Ru(0001) surface with a monolayer of hydrogen adsorbed at fcc hollow sites, O atom (in C4H10AlO; bonded to C and Al, and to Ru of the surface) of reacted AlMe2(OiPr) (split into C4H10AlO (on Ru) and CH4 (with H from the slab, with no bond to the surface)), at a coverage of 0.99/nm² / r2SCAN ΔSCF on r2SCAN+rVV10 geometries (remark: its lab check passed, but had no case like this; other products may be lower) / O 1s core-electron binding energy (CEBE) from E<sub>F</sub> on a scale anchored to one measured line: 530.71 eV
β-Si<sub>3</sub>N<sub>4</sub> (0001) with surface densities of 6.0 nm⁻² for NH<sub>2</sub> and 6.0 nm⁻² for NH, O atom (in C12H27HfO3; bonded to C and Hf; accepting an H bond from N; one of 3 alike) of the adsorbed product of the step N-H* + Hf(OtBu)4 → N-Hf(OtBu)3* + tBuOH, at a coverage of 0.67/nm² / PBEsol ΔSCF on r2SCAN+rVV10 geometries (remark: its lab check passed, but had no case like this; the product may have lower forms) / O 1s core-electron binding energy (CEBE) from the adsorbate-free substrate's vacuum level on a scale anchored to one measured line: 535.05 eV